First-principles data

Calculations on zinc blende AlN with Be on 16.7% of the cation sites and Hf on 16.7% of the cation sites (stress-free, one quasi-random Al32Be8Hf8N48 cell) with r2SCAN+rVV10 yield a N effective coordination number of 3.9 and an average bond length of N of 1.904 Å. With r2SCAN+rVV10, we obtain for PCl3 on clean Ge(100)-p(2×2) with buckled dimers (intact molecule, surface coverage 0.78 nm^-2) (remark: at best metastable, as a reacted form is lower in r2SCAN+rVV10) a shortest P(adsorbate)-Ge(surface) bond length of 2.38 Å and a maximum change in P–Cl bond length upon adsorption of -0.032 Å. Calculations on a 3-atom Cu cluster on monolayer 1T-PtSe2 (lowest flat-lying form) with r2SCAN+rVV10 yield a shortest Cu-Cu distance in the cluster of 2.31 Å, a d_min to surface Se of 2.37 Å, a net Bader charge of the cluster of 0.62 e, a sum of the Hirshfeld spin moments of the cluster atoms of 0.0 μ_B and a cluster/support interaction energy with the isolated cluster kept at its adsorbed geometry (positive for attraction) of 3.23 eV. Calculations on a C atom (in C4H9S; bonded to 2 H, C and S) of reacted BuSH (split into C4H9S (on W) and H (on W)) on bare W(110) (coverage 0.88 per nm²) with PBEsol ΔSCF on r2SCAN+rVV10 geometries (remark: not checked against measurements; other products may be lower) yield a core-level C 1s binding-energy shift (relative to C bonded to 2 H, C and S in gaseous BuSH, after adding the adsorbate-free surface's work function) of -1.45 eV. Calculations on B-O bond breaking by aqueous NH3 etchant in a B(OH)2-OSi(OH)3 cluster model of BSG (borosilicate glass) (3 added explicit waters, c(etchant) = 1 mol/L, along the associative path) with ωB97M-V/SMD//B3LYP-D4 (remark: this method missed its lab check; the change with temperature is unreliable) yield an effective activation Gibbs energy at 80 °C (maximum rise above the lowest preceding minimum, reactants included) of 109.4 kJ mol⁻¹ and a log10 of the Eyring rate constant per bond (s⁻¹) at 80 °C and 1 M etchant of -3.3. With PBEsol, we obtain for Sc3RuC4 in C2/m (r2SCAN-optimized geometry with lattice parameters b < c < a) a Fermi velocity averaged over the Fermi surface of 3.85 ×10⁵ m/s. With LAK on r2SCAN geometries, we obtain for the O atom (of those within 4 Å) whose 1s level changes most at an O vacancy holding two H (charge 0) in a-InZnO (In:Zn = 1:1) (remark: such values missed their lab check; a learned potential made the glass; some sites include a lasting rearrangement of the glass) an absolute value of C_Q(¹⁷O), averaged over 4 sites of 2.36 MHz, a 4-site minimum of the magnitude of C_Q = eQV_zz/h for O-17 of 1.80 MHz, a maximum magnitude of the ¹⁷O quadrupolar coupling constant C_Q over 4 sites of 3.56 MHz and a ¹⁷O NQCC (C_Q) magnitude scatter (1σ, N = 4 sites) of 0.81 MHz. Calculations on a surface O atom (bonded to 3 Ir; 3.2 Å below the surface's top heavy atom; one of 6 alike) of pristine IrO2 (110) facet with r2SCAN on r2SCAN+rVV10 geometries (remark: the thin slab distorts) yield an O Bader charge (ground state) of -0.82 e and a final-state Bader charge of O, including the core-hole charge of -0.60 e. With r2SCAN+rVV10, we obtain for Mo_5 cluster on monolayer MoSe2 (lowest total energy among the structures sampled, no cluster-surface reaction) (remark: this method missed its lab check; rests on an intact structure that is metastable against reacting with the surface) a single-atom removal energy, referenced to an isolated adatom on the surface of 3.19 eV and an energy to split into supported clusters of 3 and 2 atoms of 4.15 eV. With r2SCAN ΔSCF, we obtain for a Zn atom (neighbours O at 1.96, 2.00, 2.06, 2.11 and 2.17 Å; nearest metal Ga at 2.75 Å; 3.37 Å from the defect) at an O vacancy (charge +2; the missing O was bonded to 3 Ga; nearest metals Ga at 2.4 Å, Ga at 2.5 Å, Ga at 2.6 Å, Ga at 2.8 Å and Zn at 3.0 Å) in a-GaZnO (Ga:Zn = 2:1) (remark: not checked against measurements; a learned potential made the glass; includes a lasting rearrangement of the glass; without the cell's charged background, about 0.2 eV higher per unit of positive charge) a Zn 2p core-level shift (CLS) from the mean Zn binding energy in the pristine film of -0.42 eV. Calculations on Ti-precovered (17.6 atoms/nm²), Si-terminated C54-TiSi2(111) with adsorbed TiI4 (supercell area of 1.36 nm²) with optB88-vdW//rev-vdW-DF2 (remark: the same calculation in rev-vdW-DF2 missed its lab check on clean surfaces; an adsorbed state may be short-lived; it may split as it lands) yield an adsorption energy E_ads (negative = bound) of -6.39 eV. Calculations on an isolated neutral Ni–As atom pair (pair energy minus the sum of the isolated-atom energies, lowest state found) with scalar-relativistic ωB97M-V (remark: not checked against measurements) yield an interatomic potential energy U(r) at r = 1.2 Å of 34.91 eV, an interatomic potential energy U(r) at r = 1.3 Å of 20.92 eV, an interatomic potential energy U(r) at r = 1.4 Å of 12.16 eV, an interatomic potential energy U(r) at r = 1.5 Å of 6.528 eV, an interatomic potential energy U(r) at r = 1.6 Å of 3.028 eV and an interatomic potential energy U(r) at r = 1.8 Å of -0.348 eV.